Hf3Pt5 (space group No. 55), at the lattice parameters of Hf3Rh5 by r2SCAN meta-GGA => mean distance to the nearest neighbour 2.694 Å, mean distance from the Pt site to its first shell of neighbours 2.865 Å
TaCoIr (space group No. 63), at the lattice parameters of TaCoNi by r2SCAN meta-GGA => mean distance to the nearest neighbour 2.439 Å, mean distance from the Ir site to its 12 nearest neighbours 2.609 Å
AuGaS2 (space group I-42d), on the lattice of AgGaS2 by HSE06 hybrid DFT => mean distance to the nearest neighbour 2.368 Å, mean distance from the Au site to its 4 nearest neighbours 2.542 Å
MnV5B8 (space group C2), -1.5% biaxial strain in the (100) plane, other dimensions held by DFT (PBEsol) => mean distance to the nearest neighbour 1.915 Å, shortest distance from B to its first shell of neighbours 1.704 Å, longest distance from B to its first shell of neighbours 1.741 Å
NaSc2SbO6 (space group No. 146), at the lattice parameters of NaSc2BiO6 by DFT (PBEsol) => mean distance to the nearest neighbour 2.064 Å, mean distance from the Sb site to its 6 nearest neighbours 2.025 Å
AgCuIn2 (space group No. 187), at the lattice parameters of PdCuIn2 by r2SCAN meta-GGA => mean distance to the nearest neighbour 2.721 Å, mean distance from the Ag site to its 12 nearest neighbours 3.017 Å
Pb2CdSnSe4 (space group No. 156), at the lattice parameters of Pb2CdZnSe4 by HSE06 hybrid DFT => mean distance to the nearest neighbour 2.722 Å, mean distance from the Sn site to its 4 nearest neighbours 2.828 Å
cubic BaTiO3 (space group Pm-3m), +1.5% shear strain between [001] and [110] by DFT (PBEsol) => mean distance to the nearest neighbour 2.148 Å, shortest distance from Ba to its first shell of neighbours 2.794 Å, longest distance from Ba to its first shell of neighbours 2.824 Å
Ca2Ag2ZrSe4S (space group No. 8), at the lattice parameters of Sr2Ag2ZrSe4S by HSE06 hybrid DFT => mean distance to the nearest neighbour 2.733 Å, mean distance from the Ca site to its 7 nearest neighbours 3.149 Å
TiTa2VS8 (space group No. 10), at the lattice parameters of HfTa2VS8 by r²SCAN+D3(BJ) => mean distance to the nearest neighbour 2.443 Å, mean distance from the Ti site to its 6 nearest neighbours 2.447 Å
PbO2 (space group No. 141), (100) in-plane biaxial strain of +3%, no out-of-plane cell relaxation by r2SCAN meta-GGA => mean distance to the nearest neighbour 2.186 Å, shortest distance from O to its first shell of neighbours 2.181 Å, longest distance from O to its first shell of neighbours 2.244 Å
SnS2, ultrathin sheet, +1% in-plane biaxial strain by r2SCAN meta-GGA => mean distance to the nearest neighbour 2.585 Å, height between the outermost atoms 2.900 Å, shortest distance from S to its first shell of neighbours 2.585 Å, longest distance from S to its first shell of neighbours 2.585 Å
Zr5Ru4In (space group No. 123), under uniaxial strain of +2.4% in the [100] direction, other dimensions fixed by r2SCAN meta-GGA => mean distance to the nearest neighbour 2.868 Å, shortest distance from Zr to its first shell of neighbours 2.829 Å, longest distance from Zr to its first shell of neighbours 3.321 Å
RaNiCl6 (space group No. 166), at the lattice parameters of RaPdCl6 by r2SCAN meta-GGA => mean distance to the nearest neighbour 2.376 Å, mean distance from the Ni site to its 6 nearest neighbours 2.242 Å
Ni2CuSn (space group No. 225), shear strain of +1.5% between the [110] and [001] directions by r2SCAN meta-GGA => mean distance to the nearest neighbour 2.541 Å, shortest distance from Ni to its first shell of neighbours 2.538 Å, longest distance from Ni to its first shell of neighbours 2.586 Å
CaNbO3 (space group No. 221), at the lattice parameters of CaVO3 by r2SCAN meta-GGA => mean distance to the nearest neighbour 2.047 Å, mean distance from the Nb site to its 6 nearest neighbours 1.890 Å